DFT results

Q: What does r2SCAN give for AuAgPd6In4 in P3m1 (on the lattice of AuAgCu6In4)?
A: The reflectance at 589 nm is 63.52 %, the refractive index at 589 nm is 1.539, the extinction coefficient at 589 nm is 3.229, the refractive index at 193 nm is 1.562 and the extinction coefficient at 193 nm is 1.611.

Task: estimate the mBJ result for orthorhombic ZnPd₃O₆ in Cmmm (-1.5% [010] uniaxial strain).
Answer: reflectance at 589 nm 37.07 %, refractive index at 589 nm 4.009, extinction coefficient at 589 nm 0.625, refractive index at 193 nm 1.504 and extinction coefficient at 193 nm 1.363

Q: What does rMS-RPBEl give for pyrite-type PdS2 in Pa-3 (at 4 GPa)?
A: The reflectance at 589 nm is 20.50 %, the refractive index at 589 nm is 2.469, the extinction coefficient at 589 nm is 0.624, the refractive index at 193 nm is 1.988 and the extinction coefficient at 193 nm is 1.142.

Q: What does r2SCAN+D3(BJ) give for hexagonal ZrPoTe in P6₃mc?
A: The reflectance at 589 nm is 26.37 %, the refractive index at 589 nm is 2.277, the extinction coefficient at 589 nm is 1.277, the refractive index at 193 nm is 1.447 and the extinction coefficient at 193 nm is 1.591.

Task: estimate the MS1 result for V2MoAl in P42/mmc.
Answer: reflectance at 589 nm 58.94 %, refractive index at 589 nm 3.788, extinction coefficient at 589 nm 3.739, refractive index at 193 nm 1.150 and extinction coefficient at 193 nm 2.122

Task: estimate the r2SCAN result for orthorhombic Bi₂FeCoO₈ in Cmmm (P = 3 GPa) (remark: doubtful: two programs disagree under PBEsol).
Answer: reflectance at 589 nm 30.34 % and extinction coefficient at 589 nm 1.354

Q: What does PBEsol give for tetragonal Ag₈Ni in I4/mmm ([001], [100] shear strain component = +4.5%)?
A: The reflectance at 589 nm is 81.68 %, the refractive index at 589 nm is 0.960, the extinction coefficient at 589 nm is 4.138, the refractive index at 193 nm is 1.005 and the extinction coefficient at 193 nm is 1.410.

Task: estimate the r2SCAN result for monoclinic MoCuO₄ in P2/c.
Answer: reflectance at 589 nm 25.91 %, refractive index at 589 nm 3.042, extinction coefficient at 589 nm 0.293, refractive index at 193 nm 1.812 and extinction coefficient at 193 nm 0.974

Q: What does r2SCAN give for V3B2 in P4/mbm (+0.8% biaxial strain in the (001) plane) (remark: doubtful: two programs disagree under PBEsol)?
A: The reflectance at 589 nm is 53.50 %, the extinction coefficient at 589 nm is 3.131 and the extinction coefficient at 193 nm is 2.584.

Task: estimate the TASK result for triclinic In₇N₃Sb₂As₂ in P1.
Answer: reflectance at 589 nm 34.58 %, refractive index at 589 nm 3.586, extinction coefficient at 589 nm 0.946, refractive index at 193 nm 1.661 and extinction coefficient at 193 nm 2.005

Task: estimate the TPSS result for hexagonal Sc₃GeN₂ in P6₃/mmc (P = 6 GPa).
Answer: reflectance at 589 nm 50.08 %, refractive index at 589 nm 2.606, extinction coefficient at 589 nm 2.807, refractive index at 193 nm 2.000 and extinction coefficient at 193 nm 1.877

Q: What does r2SCAN give for Ba3SrNi2P2O12 in P-4m2 (remark: doubtful: two programs disagree under PBEsol)?
A: The reflectance at 589 nm is 11.21 % and the extinction coefficient at 589 nm is 0.334.